transition-state theory on optB88-vdW//r2SCAN+rVV10 run on amorphous HfO2 with 6.7 OH per nm², reaction O-H* + GaCl3 → O-GaCl2* + HCl at a full inhibitor layer of aniline (bound by aniline + OH* → C6H6N* + H2O; 4.2 per nm²), 1.19 nm² cell, gas at 10 Pa (remark: not checked against measurements; one patch of a glass that a learned potential made; with estimated vibrations) finished: log10 of the net rate per site in s⁻¹ at 150 °C, ignoring competing reactions = -7.0, log10 of the net rate per site in s⁻¹ at 250 °C, ignoring competing reactions = -5.9, log10 of the net rate per site in s⁻¹ at 350 °C, ignoring competing reactions = -5.1